We ran r2SCAN on Y2CrAgC (P4/mmm) and found that its log moment slope with log volume is 0.81 and its hydrostatic bulk modulus is 93.1 GPa.
When TiO(SO4)·H2O (P212121) is calculated with r2SCAN shifted to the HSE06 gap, the refractive index at long wavelengths is 1.82, the electronic permittivity is 3.30, the refractive index at 589 nm is 1.87, the birefringence at long wavelengths is 0.192, the birefringence at 589 nm is 0.226 and the Abbe number is 22.
We ran r2SCAN on TiSe (P-6m2) and found that its elastic constant (C11) is 193 GPa, its elastic constant (C12) is 71.3 GPa, its elastic constant (C13) is 79.1 GPa, its elastic constant (C33) is 284 GPa and its elastic constant (C44) is 121 GPa.
We ran r2SCAN on HfTa3C2 (P-3m1) and found that its formation energy is -0.7 eV per atom.